Computed values

[r2SCAN] ordered Ba0.75Ca0.25Se (Cmmm) (remark: doubtful): CBM effective mass = 0.43 mₑ
[HSE06] InGaAs2O8 (P-1): CBM effective mass = 0.27 mₑ
[HSE06] zinc tantalate (C2) (remark: doubtful): CBM effective mass = 1.25 mₑ
[TASK] NaLiNb2S4 (P-3m1): CBM effective mass = 0.64 mₑ